## SrHf2N3 in C2/m, No. 12, F on the N site (4-fold site), substitution level 1/15
DFT-PBEsol results
substitution energy E_sub: -0.32 eV

## 3R-molybdenum disulfide, Si on the Mo site, substitution level 1/12
vdW-DF2 results
remark: doubtful: it includes the strain energy of another functional's geometry
substitution energy E_sub: 4.19 eV

## Y4FeGe8 in Pmm2, No. 25, Si on the Ge site (site 1 of 8), substitution level 1/16
r²SCAN+rVV10 results
remark: doubtful: it includes the strain energy of another functional's geometry
substitution energy E_sub: 0.33 eV

## YRuSn3 in I4mm, Ta substituting for Y, 1 in 5
LAK results
remark: doubtful: it includes the strain energy of another functional's geometry
substitution energy E_sub: 4.19 eV